{"compound": "Co3NiFe4", "space_group": "Im-3m, cubic", "method": "MACE-MPA-0 (machine-learned potential)", "energy of formation [eV/atom]": 0.0}
{"compound": "In3GaP2As2", "space_group": "R3m, rhombohedral", "method": "PBE", "energy of formation [eV/atom]": -0.2}
{"compound": "bismuth scandate (BiScO3)", "space_group": "R3m, rhombohedral", "method": "LDA", "energy of formation [eV/atom]": -2.7}
{"compound": "Ba2Fe3AgO6", "space_group": "Fmmm", "method": "PBE+U", "energy of formation [eV/atom]": -1.8}
{"compound": "ScInN2", "space_group": "R-3m, rhombohedral", "method": "MACE-MPA-0+D3(BJ) (machine-learned potential)", "energy of formation [eV/atom]": -1.0}
{"compound": "Mg4SnSiO8", "space_group": "F-43m, cubic", "method": "WC", "remark": "doubtful: it includes the strain energy of another functional's geometry", "energy of formation [eV/atom]": -2.5}
{"compound": "Mn3AlC", "space_group": "Pm-3m, cubic", "method": "r²SCAN", "energy of formation [eV/atom]": -0.2}
{"compound": "NbCu5", "space_group": "P6322, hexagonal", "method": "r²SCAN", "energy of formation [eV/atom]": 0.2}
{"compound": "Gd3Ge2Si3", "space_group": "P-62c, hexagonal", "method": "PBE+U", "energy of formation [eV/atom]": -0.6}
{"compound": "Ti3Ir3GeSi2", "space_group": "P-6, hexagonal", "method": "SevenNet-0 (machine-learned potential)", "energy of formation [eV/atom]": -0.9}
{"compound": "LaY3Pt4Bi4", "space_group": "Cm, monoclinic", "method": "PBE", "remark": "doubtful: it includes the strain energy of another functional's geometry", "energy of formation [eV/atom]": -1.0}
{"compound": "Ge5Si9", "space_group": "R3m, rhombohedral", "method": "r²SCAN", "remark": "doubtful: it includes the strain energy of another functional's geometry", "energy of formation [eV/atom]": 0.0}
{"compound": "Au3AgSn4", "space_group": "P2/m, monoclinic", "method": "PET-OMat-S (machine-learned potential)", "energy of formation [eV/atom]": -0.2}
{"compound": "InGa3Sb3As", "space_group": "P3m1, trigonal", "method": "PBE", "energy of formation [eV/atom]": -0.1}
{"compound": "magnesium orthotitanate (Mg2TiO4)", "space_group": "P-3m1, trigonal", "method": "PBEsol", "energy of formation [eV/atom]": -2.9, "measured": "Mg2TiO4 (Fd-3m): formation enthalpy -2164 kJ/mol, or -3.2041 eV/atom (298 K)"}
{"compound": "K2CdZnBi2", "space_group": "P-6m2, hexagonal", "method": "WC", "energy of formation [eV/atom]": -0.2}
{"compound": "TiMoRu2", "space_group": "P4/mmm", "method": "AM05", "remark": "doubtful: it includes the strain energy of another functional's geometry", "energy of formation [eV/atom]": -0.3}
{"compound": "MnFe2NiB2", "space_group": "Cmm2, orthorhombic", "method": "SevenNet-l3i5 (machine-learned potential)", "energy of formation [eV/atom]": -0.3}
{"compound": "TaTi2ReS8", "space_group": "P2/m, monoclinic", "method": "rev-vdW-DF2", "energy of formation [eV/atom]": -1.1}
{"compound": "LiCo2F7", "space_group": "C2/c", "method": "PBE+U", "energy of formation [eV/atom]": -2.4}
{"compound": "Ga2Al2SnO8", "space_group": "C2/m, monoclinic", "method": "r²SCAN", "remark": "doubtful: it includes the strain energy of another functional's geometry", "energy of formation [eV/atom]": -2.5}
{"compound": "Sc2AlB3N6", "space_group": "P3m1, trigonal", "method": "MACE-MPA-0 (machine-learned potential)", "remark": "doubtful: it includes the strain energy of another functional's geometry", "energy of formation [eV/atom]": -0.6}
{"compound": "CaPbNb2O6", "space_group": "P4mm, tetragonal", "method": "SCAN", "remark": "doubtful: it includes the strain energy of another functional's geometry", "energy of formation [eV/atom]": -2.5}
{"compound": "Ga7P4Sb3", "space_group": "Cm, monoclinic", "system": "ordered Cm structure with 33% unlike-atom pairs", "method": "PBE", "energy of formation [eV/atom]": -0.3}
{"compound": "V3Ag4ZnO8", "space_group": "C2/m, monoclinic", "method": "PBE+U", "energy of formation [eV/atom]": -1.6}
{"compound": "iron orthoniobate (FeNbO4)", "space_group": "Cmmm, orthorhombic", "method": "SCAN", "remark": "not the ground state; doubtful: it includes the strain energy of another functional's geometry", "energy of formation [eV/atom]": -2.3}
{"compound": "CuCoPtNi", "space_group": "Pmmm, orthorhombic", "method": "optB88-vdW", "remark": "doubtful: it includes the strain energy of another functional's geometry", "energy of formation [eV/atom]": 0.0}
{"compound": "ScB7N8", "space_group": "Imm2, orthorhombic", "method": "SevenNet-0 (machine-learned potential)", "remark": "doubtful: it includes the strain energy of another functional's geometry", "energy of formation [eV/atom]": -0.8}
{"compound": "MgCdSeTe", "space_group": "Pmm2, orthorhombic", "method": "PBEsol", "energy of formation [eV/atom]": -0.7}
{"compound": "cubic perovskite magnesium metatitanate", "method": "r²SCAN", "remark": "doubtful: it includes the strain energy of another functional's geometry", "energy of formation [eV/atom]": -2.8, "measured": "MgTiO3 (geikielite, R-3): formation enthalpy -1572.6 kJ/mol, or -3.2598 eV/atom (298.15 K)"}
{"compound": "ferroelectric LN", "space_group": "R3c, rhombohedral", "method": "LDA", "energy of formation [eV/atom]": -3.1, "measured": "formation enthalpy -1365.2 kJ/mol (hexagonal, 298 K)"}
{"compound": "Sr3NiIrO6", "space_group": "R-3c, rhombohedral", "method": "PBE", "remark": "doubtful: it includes the strain energy of another functional's geometry", "energy of formation [eV/atom]": -2.0}